First-principles data

CoSiTa (R-3m, rhombohedral); GGA-PBEsol; volume: 14.9 Å³/atom
Au6MgPt (I4/mmm, tetragonal); MS0; volume: 16.4 Å³/atom
Ti3VCrN5 (R3m); PET-OMat-S (machine-learned potential) (remark: without LO-TO splitting); top optical phonon: 573 cm-1
AuPbPdZr (F-43m, cubic); r²SCAN; density of states within about 0.2 eV of the Fermi level: 0.386 states/eV per atom; mean Fermi velocity: 7.258 10⁵ m/s
Bi2Ir2O7 (Fd-3m), -0.75% biaxial strain in the (111) plane; r²SCAN; reflectance at 589 nm: 10.32 %; refractive index at 589 nm: 1.842; extinction coefficient at 589 nm: 0.373; refractive index at 193 nm: 1.857; extinction coefficient at 193 nm: 1.952
NiSi4Ta2Ti (Pmm2, orthorhombic); HSE; lowest optical phonon at the zone centre (negative if imaginary): 92.24 cm⁻¹
RuCu5 (P4/mmm); PET-OMAD-S (machine-learned potential); shear modulus (Hill average): 54.02 GPa; Young's modulus (Hill average): 146.8 GPa; elastic constant C11: 246.6 GPa; elastic constant C12: 142.3 GPa; elastic constant C13: 150.4 GPa; elastic constant C33: 193.3 GPa
La3Mg2O8Y (Amm2, orthorhombic); GGA-PBEsol; energy of formation: -3.25 eV/atom
Hf4Se5Te5Ti (P3m1, trigonal), +1.5% [1-100] uniaxial strain; r²SCAN+rVV10; density of states within about 0.4 eV of the Fermi level: 0.267 states/eV per atom; energy relative to the unstrained cell: 1.324 meV/atom; uniaxial stress, positive in tension: 1.204 GPa
Ge2TaTi6 (P-62m, hexagonal); WC; volume: 16.6 Å³/atom
SrPtGe3 (I4mm); r²SCAN; energy of formation: -0.66 eV/atom
OPbTi3 (Pm-3m, cubic); TM; density of states within about 0.2 eV of the Fermi level: 1.009 states/eV per atom; spin polarisation near the Fermi level: -15.85 %; largest spin moment on one atom: 0.622 μB
scheelite-type O4ScV (I41/a, tetragonal), (001)-plane biaxial strain: +0.5%; r²SCAN; energy relative to the unstrained cell: 0.474 meV/atom; mean in-plane stress, positive in tension: 1.731 GPa
CoPt7 (Fm-3m, cubic), (001)-plane biaxial strain: -2%; GGA-PBEsol; density: 20.62 g/cm³; mean distance to the nearest neighbour: 2.687 Å; shortest distance from Pt to its first shell of neighbours: 2.687 Å; longest distance from Pt to its first shell of neighbours: 2.748 Å; strain normal to the (001) plane: 2.399 %
MgPt5Sn (P4/mmm, tetragonal); HISS; volume: 16.7 Å³/atom
CaIn2 (R-3m); AM05; calculated band gap: 0.00 eV
HfPdSc2 (P4/mmm, tetragonal); DFT-LDA; volume: 19.0 Å³/atom
Al5NiTiW (P2, monoclinic); r²SCAN; lattice constant a: 4.862 Å; lattice constant b: 5.301 Å; lattice constant c: 4.982 Å; density: 6.079 g/cm³; mean distance to the nearest neighbour: 2.625 Å; β of the conventional cell: 115.2 °
Mn2SiV (P4/mmm, tetragonal); vdW-DF2; net moment: 0.23 μB/atom
AuCaCdGe2 (I-4m2, tetragonal); MACE-MPA-0 (machine-learned potential); energy of formation: -0.36 eV/atom
BaCaMo2O8 (I-4, tetragonal); vdW-DF-C09 (remark: doubtful); hole mass (harmonic mean over directions): 2.546 m_e
Ca2SSb2Sr2 (I4/mmm, tetragonal); BEEF-vdW; volume: 33.9 Å³/atom
Al5Ti2 (R-3m, rhombohedral); MACE-MPA-0 (machine-learned potential); shear modulus (Hill average): 29.54 GPa; Young's modulus (Hill average): 80.17 GPa; elastic constant C11: 128.6 GPa; elastic constant C12: 76.36 GPa; elastic constant C13: 68.72 GPa; elastic constant C33: 158.2 GPa
Cu2F12SiSn (P-1, triclinic); BEEF-vdW; net moment: 0.12 μB/atom